Simulation summary

We ran r2SCAN on GaHg2RbF8 (No. 2) and found that its conduction-band density-of-states effective mass is 0.59 m_e, its effective density of states at the conduction band edge at 300 K is 1.1e+19 cm^-3, its CB1–CB2 separation is 2.22 eV, its effective mass of a hole (m*_h) is 3.3 m_e, its m_h* (DOS) is 9.1 m_e and its VB effective density of states at 300 K is 6.9e+20 cm^-3.